Simulation summary

## bare TiN(100), surface N atom (bonded to 5 Ti, and to Hf of the adsorbate; 0.1 Å above the adsorbate-free surface's top heavy atom) beside the adsorbed product of the step HfCp(NMe2)3 → Hf(C5H5)(NMe2)2* + NMe2*, coverage 0.86 per nm²
r2SCAN+rVV10 results
remark: the program warned about the relaxation's electronic state; the product may have lower forms
smallest bond length d(N–Ti): 2.13 Å
max. N-Ti bond distance: 2.21 Å
nitrogen–hafnium bond distance to the adsorbate: 2.10 Å